Simulation summary

Within transition-state theory on r2SCAN+rVV10 (no better than guessing on published processes), the initial uptake of Si2H6 with no inhibitor on bare Si(100), with buckled dimers (p(2×2)) versus amorphous Si3N4 with 4.3 NH2 and 4.3 NH per nm² (partial pressure of the precursor: 10 Pa) (remark: this method missed its lab check on sticking probabilities; first steps on ideal surfaces, not a film's selectivity; one patch of a glass that a learned potential made; the slab has a lower form; this approach missed its lab check on selectivity; uptake on Si3N4 may be too low) is found to have a log10[r$_{uptake}$(bare Si)/r$_{uptake}$(Si$_{3}$N$_{4}$)] at 400 °C of 9.3.